{"formula": "initially bare hexagonal La2O3(0001), after adsorbing 5.8 HF per nm²", "case": "1.20 nm² cell", "xc": "r2SCAN+rVV10", "remark": "a rebuilt layer, which a real surface needn't reach", "vacuum-level shift ΔE_vac from the unmodified surface, with the slab-interior potential as reference [eV]": -1.49}